Relaxed structures from a DFT study of interstitial Ar in InAlP2 (P-4m2)

They can include metastable forms and reference structures, such as a clean host or a free molecule. Learned potentials proposed many of the starting structures, and made any amorphous part.

A periodic cell (Al12ArIn12P24), relaxed in HSE06:
49
Lattice="-4.0164 -8.0328 -5.6938 4.0164 -8.0328 5.6938 -8.0328 4.0164 5.6938" pbc="T T T"
Al -6.053 -6.05 -2.868
Al -2.029 -10.113 -2.759
Al -2.035 -5.958 -2.763
P -5.888 -4.014 -1.641
P -2.05 -12.102 -1.509
P -6.018 -8.044 -1.543
P -2.014 -3.969 -1.513
P -2.03 -8.034 -1.422
In -7.804 -4.006 -0.09
In -0.025 -12.054 -0.003
In -8.009 -8.03 0.018
In 0.011 -8.021 0.034
In 0.004 -4.016 0.009
In -4.048 -8.028 0.063
In -3.994 -4.014 0.05
Ar -10.054 -4.026 1.397
P -0.085 -14.045 1.522
P -0.02 -10.048 1.522
P -0.025 -6.01 1.548
P -4.047 -10.047 1.571
P -7.962 -6.051 1.571
P -4.025 -6.015 1.588
P -7.976 -1.972 1.576
P -4.035 -2.002 1.573
P -0.087 -2.04 1.553
Al 1.972 -10.062 2.808
Al -2.014 -10.012 2.82
Al 1.976 -6.008 2.813
Al -6.052 -10.067 2.86
Al -6.013 -6.047 2.895
Al -2.016 -6.015 2.865
Al -6.018 -1.972 2.889
Al -2.038 -2.034 2.87
P 1.832 -8.038 4.039
P -6.024 -12.055 4.129
P -2.047 -8.028 4.143
P -6.032 -8.061 4.171
P -6.042 -4.007 4.155
P -2.045 -4.025 4.18
P -6.012 0.029 4.18
In 3.783 -8.048 5.554
In -4.031 -8.033 5.715
In -0.07 -8.041 5.714
In -4.052 -4.018 5.72
In -0.043 -4.022 5.727
P -4.041 -6.027 7.249
P -4.037 -2.006 7.247
P -0.039 -6.038 7.251
Al -2.036 -6.011 8.55

A periodic cell (Al12ArIn12P24, charge +4), relaxed in HSE06:
49
Lattice="-4.0164 -8.0328 -5.6938 4.0164 -8.0328 5.6938 -8.0328 4.0164 5.6938" pbc="T T T"
Al -5.907 -6.09 -2.929
Al -2.039 -10.041 -2.822
Al -2.104 -5.859 -2.491
P -5.963 -4.078 -1.651
P -1.994 -12.063 -1.556
P -6.089 -8.052 -1.561
P -1.988 -8.015 -1.551
P -2.213 -3.906 -1.253
In -8.106 -4.773 -0.681
In -0.037 -12.078 0.03
In -4.042 -8.058 -0.048
In -0.049 -8.047 0.045
In 0.006 -0.019 0.015
In -4.233 -4.047 0.177
In -0.19 -3.956 0.241
P -8.156 -6.083 1.424
P -4.015 -10.074 1.466
P 0.011 -10.069 1.533
P -3.924 -1.972 1.547
P 0.158 -14.075 1.555
P -4.053 -6.112 1.56
P 0.014 -6.056 1.553
P -0.008 -1.933 1.637
Al -6.002 -10.139 2.714
Al -2.03 -10.099 2.75
Al -6.121 -6.082 2.67
P -7.742 -0.834 2.673
Al -1.99 -6.082 2.771
Al 1.956 -6.052 2.896
Al -5.753 -2.037 2.889
Al -1.982 -2.035 2.896
Al 1.895 -10.126 2.957
P -6.231 -12.209 3.9
P -6.248 -8.081 3.941
P -1.904 -8.097 4.039
P -6.182 -4.083 4.03
P 2.046 -8.071 4.129
P -1.95 -4.11 4.116
P -6.287 -0.005 4.226
In -4.089 -7.629 5.021
In -4.067 -3.785 5.337
In 0.044 -8.04 5.662
In 0.036 -4.078 5.694
In -3.973 -0.191 5.768
Ar -4.668 -10.315 6.069
P 0.059 -6.085 7.231
P -4.088 -2.202 7.25
P -4.079 -6.875 7.441
Al -1.999 -6.169 8.396

A periodic cell (Al12ArIn12P24, charge +3, net moment 1 μB), relaxed in HSE06 with forces of up to 0.13 eV/Å left:
49
Lattice="-4.0164 -8.0328 -5.6938 4.0164 -8.0328 5.6938 -8.0328 4.0164 5.6938" pbc="T T T"
Al -2.025 -10.115 -2.865
Al -2.102 -6.178 -2.776
Al -6.012 -6.001 -2.799
P -2.04 -12.138 -1.601
P -2.066 -4.114 -1.555
P -6.048 -3.952 -1.584
P -2.061 -8.16 -1.519
P -6.049 -7.996 -1.523
In -4.04 -8.06 0.003
In -8.047 -4.051 0.008
In -4.068 -3.955 -0.049
In -0.123 -4.041 0.019
P 0.168 -10.224 1.371
P -4.147 -5.983 1.434
P -0.032 -14.149 1.539
P -3.98 -10.057 1.529
P 0.095 -6.282 1.527
P -8.058 -6.052 1.547
P -4.017 -2.058 1.625
P -0.044 -2.096 1.594
P -8.133 -2.136 1.677
Al -1.861 -10.283 2.474
Al -2.263 -5.654 2.738
Al -6.063 -6.049 2.82
Al -5.956 -10.155 2.858
Al 2.003 -10.117 2.905
P -1.036 -7.553 2.882
Al -6.061 -2.014 2.899
Al -2.017 -1.968 2.921
P -5.982 -8.104 4.067
P -5.96 -4.064 4.087
P -6.017 -12.133 4.155
P 2.04 -8.099 4.15
P -2.017 -3.919 4.232
P -6.077 -0.091 4.263
Ar -2.224 -8.813 5.165
In -7.983 -4.203 5.514
In -8.046 -8.242 5.555
In 0.033 -4.059 5.685
In -4.055 -4.031 5.728
In -4.013 -0.032 5.734
In -7.973 3.906 5.728
In 0.509 -8.004 6.078
In -4.705 -8.065 6.188
P -4.021 -5.993 7.331
P -0.026 -5.968 7.338
P -3.934 -2.045 7.257
Al -5.91 -2.085 8.539
Al -2.028 -6.143 8.641

A periodic cell (Al12ArIn12P24, charge +2), relaxed in DD-RSH-CAM:
49
Lattice="-4.0164 -8.0328 -5.6938 4.0164 -8.0328 5.6938 -8.0328 4.0164 5.6938" pbc="T T T"
Al -6.083 -6.213 -2.985
Al -2.067 -10.076 -2.865
P -2.017 -4.064 -1.694
P -2.141 -12.075 -1.573
P -2.049 -8.071 -1.598
P -6.039 -4.335 -1.549
P -6.101 -8.359 -1.338
In -3.97 -4.084 -0.11
In -0.094 -12.152 -0.038
In -3.99 -8.032 0.003
In -8.057 -4.027 -0.031
In -3.933 -11.773 0.14
P -0.038 -6.148 1.44
P 0.045 -2.087 1.375
P -4.104 -2.042 1.394
P -0.042 -14.198 1.493
P -0.021 -10.139 1.485
P -4.019 -6.023 1.547
P -8.045 -2.02 1.507
P -8.072 -5.966 1.592
P -3.955 -9.899 1.739
Al -2.036 -6.916 2.36
Al -2.025 -2.038 2.407
Al -6.042 -6.1 2.839
Al -10.067 -2.076 2.767
Al -6.043 -2.034 2.799
Al -1.938 -10.368 2.874
Al -6.054 -10.036 2.877
Al 1.864 -6.081 2.896
P -5.999 -12.082 4.061
P -2.026 -8.428 4.143
P 1.985 -8.121 4.064
P -5.982 -4.053 4.055
P -6.025 -0.026 4.073
P -6.087 -8.06 4.159
Ar -1.964 -5.389 4.356
P -2.075 -2.584 4.59
In 0.003 -8.047 5.598
In -8.009 -4.153 5.563
In -8.079 -0.115 5.559
In -4.063 -8.046 5.662
In -4.194 -3.729 5.797
In -4.173 0.062 5.798
P -0.05 -6.013 7.131
P -3.988 -5.948 7.108
P -4.144 -1.862 7.43
Al -6.01 -6.069 8.407
Al -2.028 -6.045 8.47
In -4.006 -4.077 11.242

A periodic cell (Al12ArIn12P24, charge +1, net moment 1 μB), relaxed in DD-RSH-CAM:
49
Lattice="-4.0164 -8.0328 -5.6938 4.0164 -8.0328 5.6938 -8.0328 4.0164 5.6938" pbc="T T T"
Al -2.061 -10.099 -2.898
Al -6.059 -6.012 -2.945
P -2.026 -4.072 -1.659
P -2.157 -12.073 -1.561
P -2.048 -8.091 -1.628
P -6.119 -7.95 -1.63
P -6.027 -4.153 -1.531
In -0.077 -12.133 -0.074
In -4.098 -8.075 -0.143
In -3.966 -4.051 -0.054
In -0.069 -4.112 -0.071
In -8.067 -4.047 -0.029
In -3.95 -11.838 0.195
P -0.019 -6.208 1.392
P -0.035 -14.137 1.473
P -0.018 -10.12 1.467
P -4.038 -6.101 1.46
P -8.066 -6.04 1.536
P -4.045 -2.051 1.505
P -0.043 -2.103 1.489
P -8.052 -2.039 1.515
P -3.959 -9.862 1.7
Al -2.049 -6.99 2.284
Al -2.045 -1.878 2.747
Al -6.068 -10.058 2.841
Al -6.034 -6.119 2.79
Al -10.078 -2.07 2.768
Al -6.044 -2.036 2.806
Al -1.944 -10.261 2.863
Al 1.865 -6.074 2.891
Ar -1.831 -5.375 4.041
P -5.947 -4.087 4.028
P -6.038 -12.086 4.089
P -6.074 -8.072 4.123
P 1.988 -8.116 4.082
P -6.06 -0.039 4.107
P -1.991 -8.377 4.173
P -2.083 -2.825 4.858
In -7.986 -4.176 5.498
In -4.062 -8.08 5.645
In -8.05 3.93 5.628
In 0.034 -8.065 5.671
In -4.074 -0.009 5.685
In -4.185 -3.879 5.841
P -4.004 -6.039 7.162
P -0.05 -6.008 7.169
P -4.159 -1.901 7.382
Al -6.034 -6.083 8.441
Al -2.027 -6.059 8.505

A periodic cell (Al12ArIn12P24), relaxed in DD-RSH-CAM with forces of up to 0.10 eV/Å left:
49
Lattice="-4.0164 -8.0328 -5.6938 4.0164 -8.0328 5.6938 -8.0328 4.0164 5.6938" pbc="T T T"
Al -6.054 -6.05 -2.867
Al -2.029 -10.111 -2.761
Al -2.036 -5.961 -2.764
P -5.887 -4.014 -1.647
P -2.05 -12.1 -1.515
P -6.018 -8.044 -1.549
P -2.014 -3.97 -1.519
P -2.03 -8.034 -1.428
In -7.804 -4.005 -0.089
In -0.024 -12.055 -0.004
In -8.008 -8.028 0.019
In 0.011 -8.021 0.033
In 0.005 -4.015 0.009
In -4.048 -8.028 0.064
In -3.994 -4.014 0.051
Ar -10.054 -4.025 1.39
P -0.085 -14.048 1.527
P -0.02 -10.048 1.528
P -4.048 -10.047 1.577
P -7.962 -6.049 1.576
P -4.025 -6.016 1.594
P -0.026 -6.01 1.553
P -7.977 -1.974 1.583
P -4.035 -2.002 1.579
P -0.087 -2.038 1.558
Al 1.972 -10.063 2.808
Al -2.014 -10.012 2.82
Al 1.976 -6.008 2.813
Al -6.053 -10.068 2.861
Al -6.013 -6.048 2.896
Al -2.015 -6.014 2.866
Al -6.018 -1.972 2.889
Al -2.037 -2.034 2.87
P 1.831 -8.038 4.033
P -6.023 -12.055 4.127
P -2.047 -8.027 4.137
P -6.042 -4.007 4.148
P -6.031 -8.062 4.165
P -2.045 -4.025 4.175
P -6.01 0.03 4.175
In 3.784 -8.049 5.553
In -4.031 -8.034 5.716
In -0.07 -8.041 5.714
In -4.053 -4.018 5.72
In -0.043 -4.022 5.727
P -4.042 -6.027 7.255
P -0.04 -6.038 7.257
P -4.037 -2.005 7.252
Al -2.036 -6.01 8.551

A periodic cell (Al12ArIn12P24, charge +4), relaxed in DD-RSH-CAM:
49
Lattice="-4.0164 -8.0328 -5.6938 4.0164 -8.0328 5.6938 -8.0328 4.0164 5.6938" pbc="T T T"
Al -5.904 -6.088 -2.928
Al -2.038 -10.04 -2.821
Al -2.1 -5.857 -2.492
P -5.958 -4.075 -1.657
P -1.994 -12.062 -1.562
P -6.095 -8.049 -1.565
P -1.985 -8.013 -1.559
P -2.215 -3.904 -1.257
In -8.106 -4.769 -0.684
In -4.042 -8.057 -0.052
In -0.038 -12.079 0.032
In -0.049 -8.047 0.045
In 0.007 -0.019 0.016
In -4.236 -4.047 0.182
In -0.188 -3.954 0.24
P -8.156 -6.075 1.43
P -4.014 -10.073 1.469
P 0.011 -10.069 1.539
P 0.162 -14.077 1.561
P -4.051 -6.116 1.568
P 0.015 -6.056 1.559
P -3.92 -1.969 1.553
P -0.009 -1.931 1.645
Al -6.001 -10.14 2.713
Al -2.03 -10.098 2.749
Al -6.121 -6.085 2.671
P -7.742 -0.832 2.67
Al -1.988 -6.083 2.773
Al 1.957 -6.051 2.896
Al -5.754 -2.037 2.885
Al -1.981 -2.035 2.901
Al 1.896 -10.124 2.956
P -6.236 -12.209 3.892
P -6.254 -8.084 3.935
P -1.9 -8.099 4.034
P -6.188 -4.084 4.021
P 2.049 -8.07 4.123
P -1.95 -4.112 4.113
P -6.286 -0.006 4.219
In -4.091 -7.628 5.018
In -4.072 -3.805 5.344
In 0.046 -8.039 5.662
In 0.036 -4.079 5.695
In -3.979 -0.191 5.773
Ar -4.669 -10.314 6.065
P 0.061 -6.085 7.24
P -4.088 -2.211 7.256
P -4.081 -6.872 7.443
Al -2 -6.169 8.394

A periodic cell (Al12ArIn12P24, charge +3, net moment 1 μB), relaxed in DD-RSH-CAM with forces of up to 0.13 eV/Å left:
49
Lattice="-4.0164 -8.0328 -5.6938 4.0164 -8.0328 5.6938 -8.0328 4.0164 5.6938" pbc="T T T"
Al -2.027 -10.118 -2.868
Al -2.105 -6.183 -2.778
Al -6.011 -5.996 -2.802
P -2.044 -12.14 -1.61
P -2.064 -4.119 -1.564
P -6.043 -3.948 -1.591
P -2.064 -8.164 -1.526
P -6.05 -7.991 -1.531
In -8.027 -8.065 0.042
In -4.042 -8.056 0.002
In -8.042 -4.05 0.005
In -4.064 -3.958 -0.049
In -0.125 -4.045 0.021
P 0.173 -10.228 1.371
P -4.145 -5.983 1.445
P -0.033 -14.151 1.54
P -3.977 -10.049 1.539
P 0.084 -6.287 1.542
P -8.056 -6.05 1.554
P -4.021 -2.057 1.627
P -0.046 -2.096 1.597
P -8.134 -2.14 1.685
Al -1.855 -10.272 2.477
Al -2.26 -5.659 2.746
Al -6.062 -6.048 2.824
Al -5.951 -10.157 2.862
Al 2.006 -10.119 2.902
P -1.033 -7.559 2.905
Al -6.063 -2.011 2.897
Al -2.021 -1.962 2.916
P -6.014 -12.136 4.149
P -5.973 -8.104 4.061
P 2.038 -8.101 4.138
P -5.962 -4.058 4.08
P -2.018 -3.911 4.226
P -6.075 -0.093 4.262
Ar -2.241 -8.822 5.169
In -8.046 -8.246 5.546
In -7.985 -4.202 5.513
In 0.032 -4.052 5.687
In -4.056 -4.031 5.725
In -7.974 3.904 5.719
In 0.497 -8.002 6.066
In -4.707 -8.063 6.194
P -4.014 -5.988 7.339
P -0.027 -5.965 7.342
P -3.929 -2.047 7.264
Al -5.91 -2.088 8.536
Al -2.023 -6.145 8.643

A periodic cell (Al12ArIn12P24, charge +1, atomic moments summing to 0.5 μB), relaxed in r2SCAN with forces of up to 0.13 eV/Å left:
49
Lattice="-4.0164 -8.0328 -5.6938 4.0164 -8.0328 5.6938 -8.0328 4.0164 5.6938" pbc="T T T"
Al -6.042 -6.077 -2.858
Al -2.124 -6.082 -2.844
Al -2.977 -10.061 -2.31
P -5.942 -8.152 -1.659
P -5.893 -3.989 -1.713
P -2.006 -4.064 -1.562
P -2.142 -12.072 -1.457
P -2.151 -8.041 -1.441
In -7.83 -3.906 -0.167
In -0.051 -12.017 0.014
In -0.043 -8.076 0.006
In -0.03 -4.094 0.033
In -4.01 -4.046 -0.008
In -0.055 -0.033 0.027
In -4.125 -7.99 0.15
P -6.87 -6.061 0.885
P -0.062 -14.073 1.513
P -0.404 -2.081 1.526
P -4.222 -2.048 1.535
P -4.054 -10.041 1.622
P 0.003 -10.036 1.557
P 0.005 -6.079 1.575
P -3.856 -5.985 1.631
Ar -9.459 -5.867 1.59
P -8.127 -2.094 1.587
Al -1.989 -9.996 2.816
Al -2.289 -2.113 2.848
Al -6.043 -10.072 2.93
Al 1.989 -10.063 2.879
Al -1.919 -6.038 2.945
Al 1.964 -6.032 2.878
Al -6.143 -2.024 2.892
Al -5.81 -6.026 2.952
P -6.013 -12.095 4.23
P -2.041 -8.056 4.183
P -6.052 -8.043 4.187
P 1.975 -8.048 4.161
P -6.062 -4.019 4.188
P -2.079 -4.04 4.233
P -6.024 -0.024 4.224
In -3.882 -0.15 5.6
In -0.031 -8.06 5.719
In -4.056 -8.071 5.765
In -0.107 -4.067 5.846
In -4.085 -4.046 5.801
P -4.03 -6.067 7.324
P -0.045 -6.089 7.314
P -4.03 -1.994 7.33
Al -2.027 -6.06 8.617
